DFT results

compound; symmetry; case; method; remark; result
CoSn4; I4_1/acd; (110) face, 8.7 Å thick film; HSE12; -; calculated bandgap 0.0 eV
Ba2CaBiO6; R-3; Na substituting for Ca, 1 in 4; vdW-DF2; doubtful: it includes the strain energy of another functional's geometry; substitution energy E_sub 5.0 eV
Ba2IrAgN; P4/mmm; neutral N vacancy, vs. pure elements, 30 atoms/cell; r2SCAN+SOC; doubtful: it includes the strain energy of another functional's geometry; defect formation energy 3.9 eV
CsSrF3; P4/mbm; neutral Sr vacancy, supercell size: 30 atoms; r²SCAN; -; "mean radial shift ⟨Δr⟩ of the defect's first neighbours (negative if inward) 0.057 Å; maximum host-atom displacement Δr_max 0.928 Å"
Ta8BP3; P422; -; PBEsol; -; calculated bandgap 0.0 eV
reidite (ZrSiO4); I41/a; Zn substituting for Si, 1 in 8; N12; doubtful: it includes the strain energy of another functional's geometry; substitution energy E_sub 8.2 eV
CeY3Ag8In4; Pm-3m; -; PET-OMat-S (machine-learned potential); -; "speed of sound (shear waves, polycrystal) 1.644 km s⁻¹; Debye temperature ΘD from the average sound velocity 197.3 K"
LaCu2InO4; P-3m1; -; rSCAN; -; "calculated largest spacing between adjacent energy levels near the Fermi level 0.706 eV; calculated occupied-unoccupied gap 0.706 eV"
LuH2Br; R-3m; -; rev-vdW-DF2; -; harmonic mean of the directional hole effective masses 0.215 m0
Cr2AlC; R-3m; -; PET-OMat-S (machine-learned potential); -; mean atomic volume 11 Å^3/atom
KHfO3; C2/m; -; r²SCAN; -; ΔHf -2.8 eV/atom
PdAu6; P4/mmm; -; EAM (force field); -; mean atomic volume 18 Å^3/atom